First-principles data

r2SCAN+rVV10 run on Cs2NaGaF6 [R-3m] finished: cell volume per atom = 16.4 Å3/atom
r²SCAN run on Sc₂InZrN₂ [P6₃/mmc] finished: cell volume per atom = 15.3 Å3/atom